Calculated properties

| crystal | case | method | remark | result |
|---|---|---|---|---|
| the reaction CO* → C* + O* on Mo(110) precovered with 10.7 F per nm² | 1.12 nm² cell | r2SCAN+rVV10//rev-vdW-DF2 | the same calculation in rev-vdW-DF2 missed its lab check on clean surfaces' barriers; the layer has a lower arrangement that the search missed; any barrier to entering the layer is left out | TS energy vs. gas-phase reactant -0.64 eV |
| the reaction HCOOH* → HCO* + OH* on Ir(211) precovered with 1.6 hfac per nm² | 1.82 nm² cell, hfac: hexafluoroacetylacetonate | rev-vdW-DF2 | this method missed its lab check on clean surfaces' barriers; the barrier may be too high, as the path starts above the reactants' lowest state; any barrier to entering the layer is left out | TS energy vs. gas-phase reactant -0.49 eV |
| Si2H6* scission to SiH3SiH2* + H* over Ni-terminated δ-phase Ni2Si (100) (lattice axes b < a < c) carrying 5.7 preadsorbed CO per nm² | simulation cell of 1.05 nm² in the surface plane | r2SCAN+rVV10//rev-vdW-DF2 | the same calculation in rev-vdW-DF2 missed its lab check on clean surfaces' barriers | TS energy vs. gas-phase reactant -1.62 eV; coverage-induced shift of the transition-state energy from its clean-surface value, both relative to the gas phase 1.82 eV |
| TiCl4* → TiCl3* + Cl* on Si-terminated C54-TiSi2(111) with preadsorbed CH3 at 8.8 nm⁻² | simulation cell of 1.36 nm² in the surface plane | r2SCAN+rVV10//rev-vdW-DF2 | the same calculation in rev-vdW-DF2 missed its lab check on clean surfaces' barriers; the surface itself rearranges; may include a further rebuilding of the surface | TS energy vs. gas-phase reactant 0.87 eV |
| reaction Rh(MeCp)(chd)* → Rh(cyclo[C(CH2)CHCHCHCH])(chd)* + H* on Rh(111) precovered with 1.3 (MeCp) per nm² | 1.57 nm² cell, chd: 1,3-cyclohexadiene | r2SCAN+rVV10//rev-vdW-DF2 | the same calculation in rev-vdW-DF2 missed its lab check on clean surfaces' barriers; any barrier to entering the layer is left out; the slab's lower magnetic state isn't used | TS energy vs. gas-phase reactant -0.97 eV |
| the reaction Co(acac)3* → Co(acac)2* + acac* on Si-terminated CoSi2(111) precovered with 4.0 Si per nm² | 1.49 nm² cell, acac: acetylacetonate | RPBE//rev-vdW-DF2 | DFT didn't follow the whole path | TS energy vs. gas-phase reactant 0.66 eV |
| H2O(a) → OH(a) + H(a) on Ru(10-15) precovered with 0.6 p-cymene/nm² | 1.69 nm² cell, cymene: p-cymene | rev-vdW-DF2 | this method missed its lab check on clean surfaces' barriers; the search may have missed a lower arrangement of the layer; any barrier to entering the layer is left out | TS energy vs. gas-phase reactant -0.13 eV |
| elementary step SiH2I2* → SiH2I* + I* on the Si termination of Mo3Si(110) at 7.4 nm⁻² Br precoverage | simulation cell of 1.35 nm² in the surface plane | optB88-vdW//rev-vdW-DF2 | the same calculation in rev-vdW-DF2 missed its lab check on clean surfaces' barriers; the layer rearranges into a higher form than its reference, and a lower one may exist; any barrier to entering the layer is left out | TS energy vs. gas-phase reactant 1.24 eV |
| the reaction AlCl3* → AlCl2* + Cl* on Al-terminated θ-CuAl2(001) precovered with 3.8 (Cp) per nm² | 1.83 nm² cell | rev-vdW-DF2 | this method missed its lab check on clean surfaces' barriers; the surface itself rearranges; the layer rearranges into a higher form than its reference, and a lower one may exist; the search may have missed a lower arrangement of the layer; any barrier to entering the layer is left out; only an estimate, as no saddle converged | TS energy vs. gas-phase reactant 0.13 eV |
| the reaction HBr* → Br* + H* on Si-terminated tetragonal MoSi2(112) precovered with 6.5 Br per nm² | 1.24 nm² cell | RPBE//rev-vdW-DF2 | the layer has a lower arrangement that the search missed; the surface itself rearranges | TS energy vs. gas-phase reactant 1.05 eV; coverage-induced shift of the transition-state energy from its clean-surface value, both relative to the gas phase 0.94 eV |
| reaction AlI3* → AlI2* + I* on Al/Ni-terminated NiAl(110) with 2.4 dmap (1-dimethylamino-2-propoxide) per nm² preadsorbed | 1.64 nm² cell, dmap: 1-dimethylamino-2-propoxide | optB88-vdW//rev-vdW-DF2 | the same calculation in rev-vdW-DF2 missed its lab check on clean surfaces' barriers; the layer has a lower arrangement that the search missed; the saddle has no imaginary mode on a rigid slab; any barrier to entering the layer is left out | TS energy vs. gas-phase reactant -1.32 eV |
| the reaction RhF6* → RhF5* + F* on Si-terminated MnP-type RhSi(011) (axes b < a < c) precovered with 7.6 I per nm² | 1.58 nm² cell | rev-vdW-DF2 | this method missed its lab check on clean surfaces' barriers; the layer rearranges into a higher form than its reference, and a lower one may exist; any barrier to entering the layer is left out | TS energy vs. gas-phase reactant -4.19 eV |
| adsorbed SiH3Cl → adsorbed SiH3 + adsorbed Cl on Co/Si-terminated CoSi(100) bearing 3.2 Me-amd ligands per nm² | 1.56 nm² cell, Me-amd: N,N'-dimethylacetamidinate | RPBE//rev-vdW-DF2 | the layer has a lower arrangement that the search missed | TS energy vs. gas-phase reactant 1.82 eV |